Relaxed structures from a DFT study of acetic acid adsorbed on bare α-Al2O3(1-102)

They can include metastable forms and reference structures, such as a clean host or a free molecule. Learned potentials proposed many of the starting structures, and made any amorphous part.

A slab (Al60C2H4O92), relaxed in r2SCAN+rVV10 with the first 50 atoms held:
158
Lattice="10.7983 0 0 0.6738 11.2722 0 0 0 30" pbc="T T F"
O 1.942 0.214 5
O 6.597 0.615 5
O 8.556 2.468 5
O 2.412 2.869 5
O 4.371 4.723 5
O 9.026 5.123 5
O 10.985 6.977 5
O 4.841 7.378 5
O 6.8 9.231 5
O 0.657 9.632 5
Al 8.32 0.701 5.405
Al 1.066 1.7 5.405
Al 4.136 2.955 5.405
Al 7.68 3.955 5.405
Al 10.749 5.21 5.405
Al 3.495 6.209 5.405
Al 6.565 7.464 5.405
Al 10.109 8.464 5.405
Al 2.38 9.719 5.405
Al 5.924 10.718 5.405
O 10.227 0.906 5.92
O 4.373 1.151 5.92
O 6.042 3.16 5.92
O 10.987 3.405 5.92
O 1.858 5.415 5.92
O 6.802 5.66 5.92
O 8.472 7.669 5.92
O 2.618 7.914 5.92
O 4.287 9.924 5.92
O 9.231 10.169 5.92
Al 2.884 0.315 6.686
Al 6.163 1.457 6.686
Al 9.498 2.569 6.686
Al 1.978 3.712 6.686
Al 5.314 4.824 6.686
Al 8.592 5.966 6.686
Al 1.129 7.078 6.686
Al 4.408 8.221 6.686
Al 7.743 9.333 6.686
Al 11.021 10.475 6.686
O 7.975 1.323 7.135
O 1.775 1.754 7.135
O 3.791 3.577 7.135
O 8.389 4.008 7.135
O 10.404 5.831 7.135
O 4.204 6.263 7.135
O 6.22 8.086 7.135
O 10.818 8.517 7.135
O 2.035 10.34 7.135
O 6.633 10.772 7.135
O 5.483 1.724 8.415
O 10.089 2.151 8.403
O 1.309 3.982 8.403
O 5.909 4.404 8.416
O 7.914 6.231 8.413
O 1.729 6.664 8.409
O 3.735 8.494 8.414
O 8.337 8.913 8.412
O 10.344 10.739 8.409
O 4.152 11.173 8.416
Al 8.591 0.925 8.804
Al 1.097 2.058 8.795
Al 4.411 3.183 8.805
Al 7.72 4.306 8.805
Al 11.025 5.432 8.801
Al 3.538 6.561 8.806
Al 6.84 7.688 8.804
Al 10.146 8.812 8.803
Al 2.653 9.95 8.803
Al 5.962 11.073 8.805
O 7.089 0.095 9.5
O 1.236 0.351 9.506
O 2.914 2.356 9.509
O 7.841 2.598 9.495
O 9.527 4.603 9.496
O 3.667 4.854 9.509
O 5.344 6.857 9.499
O 10.276 7.104 9.498
O 1.158 9.115 9.495
O 6.093 9.365 9.499
Al 3.034 0.652 10.203
Al 6.351 1.769 10.198
Al 9.637 2.897 10.194
Al 2.179 4.021 10.198
Al 5.485 5.147 10.199
Al 8.777 6.267 10.2
Al 1.285 7.407 10.185
Al 4.6 8.536 10.186
Al 7.897 9.66 10.193
Al 11.204 10.786 10.189
O 0.66 2.805 10.533
O 4.84 0.546 10.595
O 9.45 0.964 10.565
O 5.267 3.22 10.593
O 7.291 5.04 10.595
O 1.101 5.479 10.567
O 3.099 7.319 10.577
O 7.704 7.729 10.586
O 9.707 9.558 10.58
O 3.519 9.999 10.591
O 2.353 0.982 11.892
O 6.953 1.369 11.871
O 9.001 3.162 11.872
O 2.765 3.594 11.92
O 4.804 5.447 11.857
O 9.404 5.871 11.865
O 0.601 7.697 11.855
O 5.219 8.136 11.858
O 7.231 9.954 11.864
O 1.036 10.37 11.853
Al 1.19 2.421 12.23
Al 5.453 0.125 12.309
Al 8.805 1.284 12.312
Al 4.591 3.487 12.324
Al 7.932 4.573 12.338
Al 0.406 5.723 12.277
Al 3.713 6.898 12.291
Al 7.038 7.986 12.317
Al 10.296 9.138 12.304
Al 2.828 10.23 12.304
O 10.593 1.496 12.989
O 0.549 4.03 12.979
O 2.212 6.096 13.027
O 4.672 1.787 13.112
O 6.399 3.78 13.081
O 7.162 6.284 13.087
O 8.823 8.293 13.082
O 2.971 8.556 13.077
O 4.622 10.56 13.071
O 9.575 10.805 13.068
Al 3.082 0.94 13.579
Al 6.641 1.986 13.603
Al 2.438 4.383 13.643
Al 5.531 5.494 13.58
Al 9.061 6.478 13.597
Al 1.328 7.751 13.567
Al 4.875 8.749 13.59
Al 7.944 10.016 13.588
Al 0.67 11.01 13.573
Al 9.785 3.19 13.846
O 6.373 0.221 13.998
O 8.352 2.052 14.006
O 4.18 4.324 13.975
O 8.846 4.718 14.015
O 10.801 6.553 14.011
O 4.642 6.981 13.986
O 6.595 8.844 13.996
O 11.252 9.235 13.985
O 2.399 11.098 14.015
O 2.133 2.476 14.162
O 10.845 2.755 15.301
C 1.333 2.862 15.385
O 1.715 4.367 15.388
H 0.879 4.869 15.401
H 1.856 1.152 16.514
C 1.988 2.233 16.581
H 3.048 2.484 16.61
H 1.502 2.594 17.485

A slab (Al60C2H4O92), relaxed in r2SCAN+rVV10 with the first 50 atoms held:
158
Lattice="10.7983 0 0 0.6738 11.2722 0 0 0 30" pbc="T T F"
O 1.942 0.214 5
O 6.597 0.615 5
O 8.556 2.468 5
O 2.412 2.869 5
O 4.371 4.723 5
O 9.026 5.123 5
O 10.985 6.977 5
O 4.841 7.378 5
O 6.8 9.231 5
O 0.657 9.632 5
Al 8.32 0.701 5.405
Al 1.066 1.7 5.405
Al 4.136 2.955 5.405
Al 7.68 3.955 5.405
Al 10.749 5.21 5.405
Al 3.495 6.209 5.405
Al 6.565 7.464 5.405
Al 10.109 8.464 5.405
Al 2.38 9.719 5.405
Al 5.924 10.718 5.405
O 10.227 0.906 5.92
O 4.373 1.151 5.92
O 6.042 3.16 5.92
O 10.987 3.405 5.92
O 1.858 5.415 5.92
O 6.802 5.66 5.92
O 8.472 7.669 5.92
O 2.618 7.914 5.92
O 4.287 9.924 5.92
O 9.231 10.169 5.92
Al 2.884 0.315 6.686
Al 6.163 1.457 6.686
Al 9.498 2.569 6.686
Al 1.978 3.712 6.686
Al 5.314 4.824 6.686
Al 8.592 5.966 6.686
Al 1.129 7.078 6.686
Al 4.408 8.221 6.686
Al 7.743 9.333 6.686
Al 11.021 10.475 6.686
O 7.975 1.323 7.135
O 1.775 1.754 7.135
O 3.791 3.577 7.135
O 8.389 4.008 7.135
O 10.404 5.831 7.135
O 4.204 6.263 7.135
O 6.22 8.086 7.135
O 10.818 8.517 7.135
O 2.035 10.34 7.135
O 6.633 10.772 7.135
O 5.487 1.726 8.41
O 10.097 2.152 8.412
O 1.302 3.978 8.414
O 5.91 4.407 8.412
O 7.916 6.234 8.412
O 1.724 6.66 8.412
O 3.731 8.488 8.412
O 8.337 8.915 8.411
O 10.345 10.743 8.411
O 4.152 11.17 8.411
Al 8.594 0.928 8.803
Al 1.109 2.05 8.806
Al 4.407 3.18 8.803
Al 7.719 4.305 8.804
Al 11.024 5.435 8.803
Al 3.534 6.56 8.803
Al 6.836 7.69 8.803
Al 10.147 8.817 8.803
Al 2.656 9.949 8.806
Al 5.957 11.071 8.802
O 7.096 0.096 9.495
O 1.235 0.346 9.502
O 2.913 2.348 9.502
O 7.85 2.6 9.497
O 9.527 4.604 9.498
O 3.662 4.853 9.499
O 5.34 6.858 9.498
O 10.277 7.109 9.496
O 1.155 9.114 9.495
O 6.091 9.364 9.498
Al 3.037 0.645 10.212
Al 6.353 1.766 10.185
Al 9.663 2.897 10.191
Al 2.164 4.017 10.196
Al 5.467 5.151 10.189
Al 8.78 6.278 10.186
Al 1.284 7.408 10.188
Al 4.592 8.535 10.19
Al 7.894 9.664 10.189
Al 11.212 10.785 10.19
O 4.852 0.546 10.577
O 9.46 0.97 10.58
O 0.673 2.792 10.592
O 5.276 3.225 10.579
O 7.278 5.055 10.582
O 1.089 5.478 10.583
O 3.092 7.307 10.581
O 7.701 7.734 10.582
O 9.702 9.561 10.581
O 3.517 9.989 10.582
O 2.391 0.929 11.893
O 6.979 1.369 11.851
O 8.984 3.198 11.857
O 2.788 3.625 11.865
O 4.791 5.449 11.86
O 9.396 5.882 11.859
O 0.61 7.701 11.857
O 5.217 8.127 11.858
O 7.217 9.96 11.863
O 1.022 10.387 11.857
Al 5.415 0.132 12.305
Al 8.789 1.239 12.301
Al 1.293 2.347 12.327
Al 4.591 3.478 12.3
Al 7.878 4.638 12.302
Al 0.412 5.744 12.306
Al 3.681 6.892 12.304
Al 7.025 8.001 12.304
Al 10.301 9.142 12.3
Al 2.85 10.294 12.321
O 10.568 1.544 13.074
O 4.734 1.795 13.064
O 6.387 3.81 13.066
O 0.534 4.047 13.073
O 2.201 6.053 13.074
O 7.146 6.304 13.075
O 8.806 8.31 13.07
O 2.957 8.555 13.07
O 4.63 10.54 13.057
O 9.569 10.81 13.07
Al 6.628 2.006 13.552
Al 9.702 3.252 13.578
Al 2.432 4.248 13.584
Al 5.508 5.509 13.571
Al 9.054 6.505 13.584
Al 1.322 7.764 13.581
Al 4.86 8.761 13.572
Al 7.936 10.019 13.574
Al 0.671 11.005 13.581
Al 3.109 0.968 13.79
O 6.394 0.236 14.001
O 8.344 2.088 13.994
O 2.2 2.493 14.012
O 4.163 4.335 14.007
O 8.818 4.737 13.994
O 10.775 6.591 13.995
O 4.633 6.992 13.997
O 6.584 8.857 14.018
O 11.227 9.238 13.991
O 2.374 11.085 13.999
O 3.889 0.531 15.487
H 4.961 2.896 15.48
C 4.891 0.859 16.12
C 5.433 2.237 16.217
H 6.526 2.219 16.154
H 5.818 10.376 16.688
O 6.184 11.253 16.885
H 5.195 2.626 17.211

A slab (Al60C2H4O92), relaxed in r2SCAN+rVV10 with the first 50 atoms held:
158
Lattice="10.7983 0 0 0.6738 11.2722 0 0 0 30" pbc="T T F"
O 1.942 0.214 5
O 6.597 0.615 5
O 8.556 2.468 5
O 2.412 2.869 5
O 4.371 4.723 5
O 9.026 5.123 5
O 10.985 6.977 5
O 4.841 7.378 5
O 6.8 9.231 5
O 0.657 9.632 5
Al 8.32 0.701 5.405
Al 1.066 1.7 5.405
Al 4.136 2.955 5.405
Al 7.68 3.955 5.405
Al 10.749 5.21 5.405
Al 3.495 6.209 5.405
Al 6.565 7.464 5.405
Al 10.109 8.464 5.405
Al 2.38 9.719 5.405
Al 5.924 10.718 5.405
O 10.227 0.906 5.92
O 4.373 1.151 5.92
O 6.042 3.16 5.92
O 10.987 3.405 5.92
O 1.858 5.415 5.92
O 6.802 5.66 5.92
O 8.472 7.669 5.92
O 2.618 7.914 5.92
O 4.287 9.924 5.92
O 9.231 10.169 5.92
Al 2.884 0.315 6.686
Al 6.163 1.457 6.686
Al 9.498 2.569 6.686
Al 1.978 3.712 6.686
Al 5.314 4.824 6.686
Al 8.592 5.966 6.686
Al 1.129 7.078 6.686
Al 4.408 8.221 6.686
Al 7.743 9.333 6.686
Al 11.021 10.475 6.686
O 7.975 1.323 7.135
O 1.775 1.754 7.135
O 3.791 3.577 7.135
O 8.389 4.008 7.135
O 10.404 5.831 7.135
O 4.204 6.263 7.135
O 6.22 8.086 7.135
O 10.818 8.517 7.135
O 2.035 10.34 7.135
O 6.633 10.772 7.135
O 5.491 1.725 8.407
O 10.092 2.149 8.416
O 1.3 3.976 8.412
O 5.912 4.407 8.409
O 7.919 6.236 8.411
O 1.726 6.66 8.41
O 3.731 8.49 8.412
O 8.339 8.918 8.413
O 10.344 10.744 8.414
O 4.148 11.169 8.408
Al 8.593 0.929 8.807
Al 1.105 2.052 8.805
Al 4.411 3.175 8.802
Al 7.72 4.303 8.805
Al 11.023 5.433 8.804
Al 3.535 6.558 8.803
Al 6.836 7.69 8.801
Al 10.15 8.819 8.804
Al 2.654 9.949 8.806
Al 5.956 11.078 8.797
O 7.097 0.101 9.508
O 1.231 0.346 9.502
O 2.912 2.347 9.497
O 7.847 2.597 9.511
O 9.527 4.599 9.499
O 3.663 4.851 9.495
O 5.341 6.86 9.494
O 10.278 7.109 9.496
O 1.156 9.116 9.499
O 6.094 9.367 9.498
Al 3.026 0.646 10.206
Al 6.362 1.766 10.213
Al 9.662 2.889 10.203
Al 2.165 4.015 10.193
Al 5.468 5.151 10.186
Al 8.783 6.274 10.183
Al 1.289 7.407 10.184
Al 4.591 8.536 10.186
Al 7.896 9.664 10.187
Al 11.209 10.794 10.199
O 4.844 0.546 10.55
O 9.445 0.968 10.596
O 0.671 2.785 10.591
O 5.28 3.222 10.575
O 7.28 5.057 10.577
O 1.091 5.478 10.578
O 3.095 7.309 10.578
O 7.702 7.735 10.578
O 9.707 9.562 10.585
O 3.524 9.992 10.59
O 4.793 5.456 11.849
O 2.396 0.919 11.892
O 6.932 1.335 11.934
O 8.971 3.187 11.862
O 2.789 3.619 11.853
O 9.4 5.878 11.853
O 0.623 7.703 11.855
O 5.218 8.13 11.853
O 7.217 9.973 11.865
O 1.029 10.395 11.869
Al 5.411 0.164 12.241
Al 8.742 1.245 12.333
Al 1.294 2.337 12.329
Al 4.593 3.467 12.294
Al 7.875 4.631 12.298
Al 0.413 5.742 12.301
Al 3.687 6.888 12.3
Al 7.01 7.964 12.283
Al 10.335 9.144 12.291
Al 2.873 10.312 12.337
O 4.741 1.767 13.02
O 6.38 3.834 13.047
O 8.827 8.294 13.044
O 10.566 1.538 13.086
O 0.528 4.047 13.061
O 2.201 6.058 13.068
O 7.152 6.298 13.069
O 2.972 8.564 13.076
O 4.679 10.549 13.1
O 9.553 10.801 13.084
Al 7.992 9.912 13.528
Al 9.698 3.239 13.584
Al 2.427 4.25 13.567
Al 5.504 5.489 13.574
Al 9.057 6.487 13.582
Al 1.333 7.762 13.583
Al 4.87 8.747 13.579
Al 0.693 11.015 13.596
Al 3.143 0.998 13.837
Al 6.565 2.117 13.769
O 8.335 2.074 13.995
O 2.186 2.502 13.999
O 4.15 4.326 13.981
O 8.818 4.728 13.989
O 10.777 6.594 13.99
O 4.641 6.983 13.989
O 6.606 8.833 14.001
O 11.241 9.243 13.99
O 2.408 11.095 14.021
O 6.431 0.143 14.114
H 6.397 11.238 14.753
O 4.087 1.003 15.472
O 5.839 2.407 15.469
C 4.752 1.988 15.95
H 3.272 3.141 16.866
C 4.204 2.655 17.165
H 4.896 3.392 17.562
H 3.947 1.908 17.915

A slab (Al60C2H4O92), relaxed in r2SCAN+rVV10 with the first 50 atoms held:
158
Lattice="10.7983 0 0 0.6738 11.2722 0 0 0 30" pbc="T T F"
O 1.942 0.214 5
O 6.597 0.615 5
O 8.556 2.468 5
O 2.412 2.869 5
O 4.371 4.723 5
O 9.026 5.123 5
O 10.985 6.977 5
O 4.841 7.378 5
O 6.8 9.231 5
O 0.657 9.632 5
Al 8.32 0.701 5.405
Al 1.066 1.7 5.405
Al 4.136 2.955 5.405
Al 7.68 3.955 5.405
Al 10.749 5.21 5.405
Al 3.495 6.209 5.405
Al 6.565 7.464 5.405
Al 10.109 8.464 5.405
Al 2.38 9.719 5.405
Al 5.924 10.718 5.405
O 10.227 0.906 5.92
O 4.373 1.151 5.92
O 6.042 3.16 5.92
O 10.987 3.405 5.92
O 1.858 5.415 5.92
O 6.802 5.66 5.92
O 8.472 7.669 5.92
O 2.618 7.914 5.92
O 4.287 9.924 5.92
O 9.231 10.169 5.92
Al 2.884 0.315 6.686
Al 6.163 1.457 6.686
Al 9.498 2.569 6.686
Al 1.978 3.712 6.686
Al 5.314 4.824 6.686
Al 8.592 5.966 6.686
Al 1.129 7.078 6.686
Al 4.408 8.221 6.686
Al 7.743 9.333 6.686
Al 11.021 10.475 6.686
O 7.975 1.323 7.135
O 1.775 1.754 7.135
O 3.791 3.577 7.135
O 8.389 4.008 7.135
O 10.404 5.831 7.135
O 4.204 6.263 7.135
O 6.22 8.086 7.135
O 10.818 8.517 7.135
O 2.035 10.34 7.135
O 6.633 10.772 7.135
O 5.491 1.725 8.407
O 10.092 2.149 8.416
O 1.3 3.976 8.412
O 5.912 4.407 8.41
O 7.919 6.236 8.411
O 1.726 6.66 8.41
O 3.731 8.49 8.412
O 8.339 8.918 8.413
O 10.344 10.744 8.414
O 4.148 11.169 8.408
Al 8.593 0.929 8.807
Al 1.105 2.052 8.805
Al 4.412 3.175 8.802
Al 7.72 4.303 8.805
Al 11.023 5.433 8.804
Al 3.535 6.558 8.803
Al 6.836 7.691 8.801
Al 10.15 8.819 8.804
Al 2.654 9.949 8.806
Al 5.956 11.078 8.797
O 7.097 0.101 9.508
O 1.231 0.346 9.502
O 2.912 2.347 9.497
O 7.847 2.597 9.511
O 9.527 4.599 9.499
O 3.663 4.851 9.495
O 5.341 6.86 9.494
O 10.278 7.11 9.496
O 1.156 9.116 9.5
O 6.094 9.367 9.498
Al 3.026 0.646 10.206
Al 6.362 1.766 10.213
Al 9.662 2.889 10.203
Al 2.165 4.015 10.192
Al 5.467 5.151 10.186
Al 8.783 6.274 10.183
Al 1.289 7.407 10.184
Al 4.591 8.537 10.186
Al 7.896 9.664 10.187
Al 11.209 10.794 10.199
O 4.845 0.546 10.55
O 9.445 0.968 10.597
O 0.671 2.785 10.591
O 5.28 3.222 10.575
O 7.28 5.057 10.577
O 1.091 5.478 10.578
O 3.095 7.309 10.578
O 7.702 7.735 10.578
O 9.707 9.562 10.585
O 3.524 9.992 10.59
O 4.793 5.456 11.85
O 2.396 0.919 11.892
O 6.932 1.335 11.934
O 8.971 3.187 11.862
O 2.789 3.619 11.852
O 9.4 5.878 11.853
O 0.624 7.703 11.855
O 5.217 8.13 11.854
O 7.217 9.973 11.865
O 1.029 10.395 11.869
Al 5.411 0.164 12.242
Al 8.742 1.245 12.333
Al 1.295 2.337 12.328
Al 4.593 3.467 12.294
Al 7.875 4.631 12.298
Al 0.413 5.743 12.301
Al 3.687 6.888 12.3
Al 7.01 7.964 12.283
Al 10.335 9.145 12.291
Al 2.873 10.312 12.338
O 4.741 1.767 13.021
O 6.38 3.834 13.048
O 8.827 8.294 13.044
O 10.566 1.538 13.086
O 0.528 4.048 13.061
O 2.202 6.058 13.068
O 7.152 6.299 13.069
O 2.972 8.564 13.076
O 4.679 10.549 13.1
O 9.553 10.801 13.084
Al 7.993 9.912 13.528
Al 9.698 3.239 13.584
Al 2.427 4.25 13.566
Al 5.504 5.489 13.574
Al 9.057 6.487 13.582
Al 1.333 7.762 13.583
Al 4.871 8.747 13.579
Al 0.693 11.015 13.596
Al 3.144 0.999 13.838
Al 6.565 2.118 13.769
O 8.336 2.074 13.995
O 2.186 2.502 13.998
O 4.15 4.327 13.981
O 8.818 4.728 13.989
O 10.777 6.594 13.99
O 4.641 6.983 13.989
O 6.606 8.833 14.001
O 11.241 9.243 13.99
O 2.408 11.096 14.021
O 6.431 0.142 14.115
H 6.398 11.237 14.754
O 4.084 1.006 15.475
O 5.842 2.403 15.47
C 4.759 1.981 15.958
H 3.426 3.311 16.841
C 4.227 2.648 17.18
H 4.992 3.241 17.673
H 3.784 1.917 17.853
